| formula | space group | method | remark | formation energy [eV per atom] |
|---|---|---|---|---|
| NiRhNb | Amm2, #38 | HSE06 | doubtful: it includes the strain energy of another functional's geometry | -0.42 |